Simulation summary

Fe3NiP10S2 [P-1] / DFT (PBEsol) / density: 4.40 g cm⁻³ / signed distance to the hull of all other phases (positive above): 15 meV/atom / DOS(E<sub>F</sub>): 0.06 per eV per atom
MnCo4 [R-3m] / r2SCAN meta-GGA / density: 8.46 g cm⁻³ / signed distance to the hull of all other phases (positive above): 20 meV/atom / cohesive energy of the solid: 4.51 eV atom⁻¹ / DOS(E<sub>F</sub>): 0.73 per eV per atom
CrTiVO<sub>6</sub> [Pc] / r2SCAN+U / density: 4.49 g cm⁻³ / signed distance to the hull of all other phases (positive above): 42 meV/atom
LaI2 [I4/mmm] / rev-vdW-DF2 / density: 6.11 g cm⁻³ / signed distance to the hull of all other phases (positive above): -31 meV/atom / DOS(E<sub>F</sub>): 0.43 per eV per atom
LuHf<sub>3</sub>NiIr<sub>3</sub>Bi<sub>4</sub> [R3m] / r2SCAN+rVV10 / density: 13.92 g cm⁻³ / signed distance to the hull of all other phases (positive above): 36 meV/atom / cohesive energy of the solid: 5.86 eV atom⁻¹
ScSbSe2S [I4/m] / r2SCAN+rVV10 / density: 4.09 g cm⁻³ / signed distance to the hull of all other phases (positive above): 65 meV/atom / cohesive energy of the solid: 4.23 eV atom⁻¹
HeB<sub>12</sub> [R-3m] / r2SCAN meta-GGA / density: 2.49 g cm⁻³ / cohesive energy of the solid: 5.60 eV atom⁻¹
Lu<sub>5</sub>Zr<sub>2</sub>TiN<sub>8</sub> [P-3m1] / r2SCAN meta-GGA / density: 10.05 g cm⁻³ / signed distance to the hull of all other phases (positive above): 119 meV/atom / cohesive energy of the solid: 6.67 eV atom⁻¹ / DOS(E<sub>F</sub>): 0.11 per eV per atom
Y3CuO6 [P-1] / r2SCAN+U / density: 5.50 g cm⁻³ / signed distance to the hull of all other phases (positive above): 34 meV/atom
Hf<sub>3</sub>SiO<sub>8</sub> [I-42m] / r2SCAN meta-GGA / density: 9.07 g cm⁻³ / signed distance to the hull of all other phases (positive above): 58 meV/atom / cohesive energy of the solid: 7.44 eV atom⁻¹
BaB<sub>3</sub>N<sub>3</sub>F<sub>2</sub> [P-1] / r2SCAN+rVV10 / density: 3.69 g cm⁻³ / signed distance to the hull of all other phases (positive above): 36 meV/atom / cohesive energy of the solid: 6.43 eV atom⁻¹
Li3Sc7Ge4Mo12S42 [P1] / r2SCAN meta-GGA / density: 3.63 g cm⁻³ / signed distance to the hull of all other phases (positive above): 41 meV/atom / cohesive energy of the solid: 4.74 eV atom⁻¹
Cu<sub>3</sub>Ge<sub>15</sub>O<sub>26</sub> [Pm] / DFT (PBEsol) / density: 6.22 g cm⁻³ / signed distance to the hull of all other phases (positive above): 40 meV/atom / DOS(E<sub>F</sub>): 0.05 per eV per atom
Mo<sub>3</sub>Tc<sub>2</sub>Si<sub>3</sub> [Ibam] / r2SCAN meta-GGA / density: 8.52 g cm⁻³ / signed distance to the hull of all other phases (positive above): 32 meV/atom / cohesive energy of the solid: 5.82 eV atom⁻¹ / DOS(E<sub>F</sub>): 0.80 per eV per atom
Ca<sub>4</sub>Mn<sub>3</sub>O<sub>3</sub>(BO<sub>3</sub>)<sub>3</sub>(CO<sub>3</sub>) [P6<sub>3</sub>] / r2SCAN+U / density: 3.52 g cm⁻³ / signed distance to the hull of all other phases (positive above): -10 meV/atom; vs measured: density = 3.44 g/cm³ (gaudefroyite)
Bi<sub>10</sub>SiF<sub>6</sub> [P-1] / r2SCAN meta-GGA / density: 8.48 g cm⁻³ / signed distance to the hull of all other phases (positive above): 112 meV/atom / cohesive energy of the solid: 3.22 eV atom⁻¹ / DOS(E<sub>F</sub>): 0.10 per eV per atom